DFT-r2SCAN run on monoclinic (P21/c) Hf0.5Zr0.5O2 with Y on 6.25% of the cation sites, compensating vacancies on 1.56% of the O sites and uncompensated vacancies on 3.12% of the O sites, stress-free, one quasi-random Hf15Zr15Y2O61 cell (remark: not checked against measurements; an electronic state is unsure) finished: relative energy (polar Pca2_1 phase = 0) = -33.4 meV per formula unit